First-principles data

Q: What does r2SCAN meta-GGA give for AgCd2GaTe4 (I-42m) (+1% biaxial strain in the (001) plane, other dimensions held)?
A: The strain energy is 1.854 meV/atom and the mean biaxial stress (tension positive) is 0.877 GPa.

Q: What does mBEEF give for ordered Sr0.75Ca0.25O (Pm-3m) (-0.5% strain applied along the [001] axis)?
A: The strain energy is 0.243 meV/atom and the σ_uniaxial (tensile > 0) is -0.924 GPa.

Q: What does MACE-MPA-0+D3(BJ) (machine-learned potential) give for CuAlS2 (P63/mmc) (+2.4% uniaxial strain along [11-20], other dimensions held)?
A: The strain energy is 3.611 meV/atom and the σ_uniaxial (tensile > 0) is 2.648 GPa.

Q: What does PET-OMAD-S (machine-learned potential) give for rock-salt NaBr (+1.12% shear deformation between [110] and [001])?
A: The strain energy is 0.095 meV/atom and the tangential stress is 0.105 GPa.

Q: What does SG4 give for ZrGeO4 (Cmmm) (ε_biax = +1.5% in the (001) plane)?
A: The strain energy is 5.132 meV/atom and the mean biaxial stress (tension positive) is 5.168 GPa.

Q: What does r2SCAN meta-GGA give for wurtzite-kesterite Ag2ZnSnS4 (ε_biax = +0.75% in the (001) plane)?
A: The strain energy is 0.660 meV/atom and the mean biaxial stress (tension positive) is 0.613 GPa.

Q: What does rVV10 give for NbOClBr2 (C2) (-2.4% uniaxial strain along [100], other dimensions held)?
A: The strain energy is 1.399 meV/atom and the σ_uniaxial (tensile > 0) is -0.783 GPa.

Task: estimate the SevenNet-0+D3(BJ) (machine-learned potential) result for In7PAs6 (R3m) (uniaxial ε_[11-20] = +2%, ε⊥ = 0).
Answer: strain energy 2.640 meV/atom and σ_uniaxial (tensile > 0) 1.456 GPa

Task: estimate the TM result for Al5As3Sb2 (Imm2) (+3% biaxial strain in the (001) plane).
Answer: strain energy 12.47 meV/atom and mean biaxial stress (tension positive) 2.584 GPa

Q: What does DFT (PBEsol) give for Sr5MgS6 (C2/m) (+1.2% strain applied along the [010] axis)?
A: The strain energy is 0.857 meV/atom and the σ_uniaxial (tensile > 0) is 0.910 GPa.

Task: estimate the DFT-LDA result for CaGe3S4 (Pm) (-2.4% biaxial strain in the (010) plane) (remark: doubtful: the cells may differ in a second way, such as a distortion that only some of them made, so their differences needn't come from the stated change).
Answer: strain energy 2.176 meV/atom

Task: estimate the r2SCAN meta-GGA result for WO3 (Pm-3m) ((111)-plane biaxial strain: +3.6%, cell clamped out of plane).
Answer: strain energy 57.49 meV/atom and mean biaxial stress (tension positive) 17.34 GPa

Q: What does AM05 give for HfSiC2 (Pmc21) (-3.6% biaxial strain in the (001) plane, other dimensions held)?
A: The strain energy is 53.32 meV/atom and the mean biaxial stress (tension positive) is -20.23 GPa.

Q: What does r2SCAN meta-GGA give for BaZrO3 (I4/mcm) (+3% shear strain between [110] and [001])?
A: The strain energy is 3.709 meV/atom and the tangential stress is 2.679 GPa.

Q: What does rVV10 give for orthorhombic Sb2Se3 ((010)-plane biaxial strain: -3%, cell clamped out of plane) (remark: doubtful)?
A: The strain energy is 10.69 meV/atom.

Q: What does PET-OMAD-S (machine-learned potential) give for ordered ZnS0.25Se0.5Te0.25 (I-42m) (-3% strain applied along the [001] axis)?
A: The strain energy is 2.718 meV/atom and the σ_uniaxial (tensile > 0) is -1.230 GPa.

Task: estimate the DFT (PBEsol) result for BeHg4Se5 (I-4) ((001)-plane biaxial strain: +2%, cell clamped out of plane).
Answer: strain energy 7.170 meV/atom and mean biaxial stress (tension positive) 2.128 GPa

Task: estimate the GAM result for Al2NP (P3m1) ((11-20)-plane biaxial strain: +1.6%, cell clamped out of plane).
Answer: strain energy 6.333 meV/atom and mean biaxial stress (tension positive) 4.124 GPa

Q: What does MACE-MPA-0 (machine-learned potential) give for MnP-type WP (+1% strain applied along the [100] axis)?
A: The strain energy is 1.214 meV/atom and the σ_uniaxial (tensile > 0) is 2.725 GPa.

Q: What does PET-OMat-S (machine-learned potential) give for greenockite (CdS) (+2% strain applied along the [0001] axis)?
A: The strain energy is 2.038 meV/atom and the σ_uniaxial (tensile > 0) is 1.278 GPa.

Q: What does PET-OMat-S (machine-learned potential) give for MgMnC2O6 (R-3) (ε_biax = -1% in the (10-10) plane)?
A: The strain energy is 1.164 meV/atom and the mean biaxial stress (tension positive) is -1.849 GPa.

Q: What does r2SCAN meta-GGA give for K2TlVSe4 (I-42m) (+2% uniaxial strain along [001], other dimensions held)?
A: The strain energy is 1.936 meV/atom and the σ_uniaxial (tensile > 0) is 0.986 GPa.

Task: estimate the MACE-MPA-0 (machine-learned potential) result for GaPbIO6 (P312) (+1% biaxial strain in the (0001) plane, other dimensions held).
Answer: strain energy 2.377 meV/atom and mean biaxial stress (tension positive) 2.562 GPa

Q: What does OFR2 give for LaPdGe2Si (I4mm) (ε_biax = -2% in the (100) plane) (remark: doubtful)?
A: The strain energy is 7.559 meV/atom.

Task: estimate the DFT-LDA result for HgZnSTe (I212121) (+1.5% uniaxial strain along [001]).
Answer: strain energy 0.665 meV/atom and σ_uniaxial (tensile > 0) 0.563 GPa

Q: What does r²SCAN+D3(BJ)-ATM give for Ga2Se2S (Cm) (-4.5% biaxial strain in the (100) plane)?
A: The strain energy is 45.56 meV/atom and the mean biaxial stress (tension positive) is -6.613 GPa.

Task: estimate the r2SCAN meta-GGA result for InAl2PAs2 (P3m1) (+2% strain applied along the [0001] axis).
Answer: strain energy 3.857 meV/atom and σ_uniaxial (tensile > 0) 2.614 GPa

Q: What does rigid-ion Morse (force field) give for brookite TiO2 (Pbca) (+2.25% shear strain between [100] and [001])?
A: The strain energy is 1.986 meV/atom and the tangential stress is 2.602 GPa.

Task: estimate the PET-MAD-S 1.6 (machine-learned potential) result for Pt3Cd (Pm-3m) (-1.6% biaxial strain in the (001) plane).
Answer: strain energy 4.761 meV/atom and mean biaxial stress (tension positive) -3.185 GPa

Q: What does vdW-DF-C09 give for Cu2GeSSe2 (Cmc21) ((010)-plane biaxial strain: +2.4%, cell clamped out of plane)?
A: The strain energy is 11.08 meV/atom and the mean biaxial stress (tension positive) is 3.320 GPa.

Task: estimate the DFT (PBEsol) result for YInAl2N4 (I-4) (ε_biax = +4.5% in the (001) plane).
Answer: strain energy 13.51 meV/atom and mean biaxial stress (tension positive) 3.001 GPa

Q: What does rev-vdW-DF2 give for 1T-HfSe2 (P-3m1) (+1.5% biaxial strain in the (0001) plane)?
A: The strain energy is 3.928 meV/atom and the mean biaxial stress (tension positive) is 1.942 GPa.